PBE0-D3(BJ)/SMD//B3LYP-D4 with no outer waters predicts that the aqueous conversion of [Ni(C6H5O7)(OH)(H2O)2]²⁻ (octahedral, triplet, ligand bound by 1 alcohol OH and 2 carboxyl O, protonated at coordinated alcohol O) to [Ni(C6H5O7)(OH)(H2O)]²⁻ (square pyramidal, triplet, ligand bound by 1 alcohol OH and 2 carboxyl O, protonated at coordinated alcohol O) (balanced by liquid water; ligand, in any protonation state: citrate) (remark: not checked against measurements) has a standard Gibbs energy change at 25 °C of 5.7 kJ/mol.

r2SCAN-D4/SMD//B3LYP-D4 with no outer waters predicts that the aqueous conversion of [In(C4H4NO2)(H2O)5]²⁺ (octahedral, singlet, ligand bound by 1 amide N) to [In(C4H4NO2)(H2O)6]²⁺ (pentagonal bipyramidal, singlet, ligand bound by 1 amide N) (balanced by liquid water; ligand, in any protonation state: succinimidate) (remark: not checked against measurements) has a standard Gibbs energy change at 25 °C of 19.9 kJ/mol.

ωB97M-V/SMD//B3LYP-D4 with no outer waters predicts that the aqueous conversion of [Ca(C4H4O6)(H2O)5] (dodecahedral, singlet, ligand bound by 2 alcohol OH and 1 carboxyl O, protonated at coordinated alcohol O ×2) to [Ca(C4H4O6)(H2O)5] (capped trigonal prismatic, singlet, ligand bound by 2 carboxyl O, protonated at alcohol O ×2) (ligand, in any protonation state: L-tartrate) (remark: not checked against measurements) has a standard Gibbs energy change at 25 °C of -1.0 kJ/mol.

ωB97M-V/SMD//B3LYP-D4 with no outer waters gives the aqueous conversion of [Cu(C2H3O2)2(H2O)3] (square pyramidal, doublet, ligand bound by 2 carboxyl O) to [Cu(C2H3O2)2(H2O)2] (square pyramidal, doublet, ligand bound by 3 carboxyl O) (balanced by liquid water; ligand, in any protonation state: acetate) (remark: not checked against measurements) a standard Gibbs energy change at 25 °C of -2.6 kJ/mol.

r2SCAN-D4/SMD//B3LYP-D4 with no outer waters predicts that the aqueous conversion of [Ni(C6H4O2)(OH)(H2O)3]⁻ (octahedral, triplet, ligand bound by 2 phenolic O) to [Ni(C6H4O2)(OH)(H2O)]⁻ (tetrahedral, triplet, ligand bound by 2 phenolic O) (balanced by liquid water; ligand, in any protonation state: catecholate) (remark: not checked against measurements) has a standard Gibbs energy change at 25 °C of 14.3 kJ/mol.

r2SCAN-D4/SMD//B3LYP-D4 with no outer waters predicts that the aqueous conversion of C6H9NO6 (singlet, protonated at amine N and carboxyl O ×2) to C6H9NO6 (singlet, closed by a hydrogen bond from an acidic OH to another of its oxygens, protonated at carboxyl O ×3) (ligand, in any protonation state: nitrilotriacetate) (remark: not checked against measurements) has a standard Gibbs energy change at 25 °C of 4.7 kJ/mol.

ωB97M-V/SMD//B3LYP-D4 with 12 explicit outer waters and a learned potential's vibrations gives the aqueous conversion of [Y(C2O4)(H2O)7]⁺ (capped square antiprismatic, singlet, ligand bound by 2 carboxyl O) to [Y(C2O4)(H2O)6]⁺ (dodecahedral, singlet, ligand bound by 2 carboxyl O) (balanced by liquid water; ligand, in any protonation state: oxalate) (remark: not checked against measurements; unsure by about 10 kJ/mol) a standard Gibbs energy change at 25 °C of 4.0 kJ/mol.

ωB97M-V/SMD//B3LYP-D4 with no outer waters predicts that the aqueous conversion of [Ta(H3SiO4)2(OH)3(H2O)] (distorted octahedral, singlet, ligand bound by 2 O, protonated at O ×6) to [Ta(H3SiO4)2(OH)3] (trigonal bipyramidal, singlet, ligand bound by 2 O, protonated at O ×6) (balanced by liquid water; ligand, in any protonation state: silicate) (remark: not checked against measurements) has a standard Gibbs energy change at 25 °C of 22.9 kJ/mol.

PBE0-D3(BJ)/SMD//B3LYP-D4 with no outer waters gives the aqueous conversion of [Sn(C2O4)(H2O)2] (distorted seesaw, singlet, ligand bound by 2 carboxyl O) to [Sn(C2O4)(H2O)] (trigonal pyramidal, singlet, ligand bound by 2 carboxyl O) (balanced by liquid water; ligand, in any protonation state: oxalate) (remark: not checked against measurements) a standard Gibbs energy change at 25 °C of 3.0 kJ/mol.

ωB97M-V/SMD//B3LYP-D4 with no outer waters predicts that the aqueous conversion of [Ti(SO4)2(H2O)4] (pentagonal bipyramidal, singlet, ligand bound by 3 sulfuryl O) to [Ti(SO4)2(H2O)4] (octahedral, singlet, ligand bound by 2 sulfuryl O) (ligand, in any protonation state: sulfate) (remark: not checked against measurements) has a standard Gibbs energy change at 25 °C of 2.3 kJ/mol.

ωB97M-V/SMD//B3LYP-D4 with 12 explicit outer waters and a learned potential's vibrations predicts that the aqueous conversion of [Fe(C2H7NO)(H2O)4]²⁺ (octahedral, quintet, ligand bound by 1 alcohol OH and 1 amine N, protonated at coordinated alcohol O) to [Fe(C2H7NO)(H2O)5]²⁺ (octahedral, quintet, ligand bound by 1 amine N, protonated at alcohol O) (balanced by liquid water; ligand, in any protonation state: ethanolamine) (remark: not checked against measurements; unsure by about 10 kJ/mol) has a standard Gibbs energy change at 25 °C of 12.0 kJ/mol.

ωB97M-V/SMD//B3LYP-D4 with 12 explicit outer waters and a learned potential's vibrations gives the aqueous conversion of [Zr(NH2O)(OH)(H2O)5]²⁺ (dodecahedral, singlet, ligand bound by 1 O on N and 1 amine N) to [Zr(NH2O)(OH)(H2O)4]²⁺ (pentagonal bipyramidal, singlet, ligand bound by 1 O on N and 1 amine N) (balanced by liquid water; ligand, in any protonation state: hydroxylamine) (remark: not checked against measurements; unsure by about 10 kJ/mol) a standard Gibbs energy change at 25 °C of 10.0 kJ/mol.

LC-ωPBE-D3(BJ)/SMD//B3LYP-D4 with no outer waters gives the aqueous conversion of [Ga(NO2)(H2O)5]²⁺ (octahedral, singlet, ligand bound by 1 O) to [Ga(NO2)(H2O)4]²⁺ (capped octahedral, singlet, ligand bound by 1 N and 2 O) (balanced by liquid water; ligand, in any protonation state: nitrite) (remark: not checked against measurements) a standard Gibbs energy change at 25 °C of 6.4 kJ/mol.

ωB97M-V/SMD//B3LYP-D4 with 12 explicit outer waters and a learned potential's vibrations gives the aqueous conversion of [Zn(C6H5O7)(OH)(H2O)]²⁻ (trigonal bipyramidal, singlet, ligand bound by 1 alcohol OH and 2 carboxyl O, protonated at coordinated alcohol O) to [Zn(C6H5O7)(OH)]²⁻ (tetrahedral, singlet, ligand bound by 1 alcohol OH and 2 carboxyl O, protonated at coordinated alcohol O) (balanced by liquid water; ligand, in any protonation state: citrate) (remark: not checked against measurements; unsure by about 10 kJ/mol) a standard Gibbs energy change at 25 °C of 21.0 kJ/mol.

r2SCAN-D4/SMD//B3LYP-D4 with no outer waters gives the aqueous conversion of [In(H3SiO4)(OH)(H2O)4]⁺ (octahedral, singlet, ligand bound by 1 O, protonated at O ×3) to [In(H3SiO4)(OH)(H2O)5]⁺ (pentagonal bipyramidal, singlet, ligand bound by 1 O, protonated at O ×3) (balanced by liquid water; ligand, in any protonation state: silicate) (remark: not checked against measurements) a standard Gibbs energy change at 25 °C of 13.9 kJ/mol.

r2SCAN-D4/SMD//B3LYP-D4 with no outer waters gives the aqueous conversion of [Cu(C6H5N3)(H2O)5]²⁺ (octahedral, doublet, ligand bound by 1 ring N, protonated at ring N) to [Cu(C6H5N3)(H2O)4]²⁺ (square pyramidal, doublet, ligand bound by 1 ring N, protonated at ring N) (balanced by liquid water; ligand, in any protonation state: benzotriazole) (remark: not checked against measurements; a structure keeps a stray imaginary mode) a standard Gibbs energy change at 25 °C of 6.0 kJ/mol.